DFT results

compound & symmetry & system & theory & remark & result & measured \\
\hline
alpha-elemental tin & Fd-3m, #227 & +4.5% (001) biaxial strain, out-of-plane dimension fixed & HSE06 & doubtful & theoretical smallest direct gap 0.328 eV & unstrained Sn (α (gray tin), Fd-3m): band gap = 0.0 eV (zero-gap) \\
TaTiSi4 & Amm2, #38 & - & PET-OMat-S (machine-learned potential) & - & volume per atom 14.7 Å³ per atom & - \\
Zn2CdS2Se & P3m1, #156 & - & LDA & - & volume per atom 17.4 Å³ per atom & - \\
ordered Nb0.5Ta0.5Mo2 & Cmmm, #65 & - & r2SCAN & - & volume per atom 16.3 Å³ per atom & - \\
wurtzite aluminium antimonide & - & +1.5% (0001) biaxial strain & r2SCAN & - & strain perpendicular to the (0001) plane -0.626 % & - \\
In4AlAs3Sb2 & R3m & - & MACE-MPA-0 (machine-learned potential) & - & C44 16.57 GPa; ν (Hill average) 0.320; Vickers hardness HV from an empirical formula 2.896 GPa; polycrystalline longitudinal sound velocity 3.752 km/s; transverse sound velocity vt of the polycrystalline aggregate 1.932 km/s; elastic Debye temperature θD 205.4 K & - \\
ordered PbS0.25Se0.5Te0.25 & R3m, #160 & - & vdW-DF-C09 & - & volume per atom 29.6 Å³ per atom & - \\
Ta3Mo5 & Cmmm, #65 & - & PBEsol & - & average DOS within approximately ±0.2 eV of the Fermi level 0.514 states/eV per atom; Hill shear modulus 108.9 GPa; VRH Young's modulus 286.1 GPa; ν (Hill average) 0.313; polycrystalline longitudinal sound velocity 5.509 km/s; transverse sound velocity vt of the polycrystalline aggregate 2.872 km/s & - \\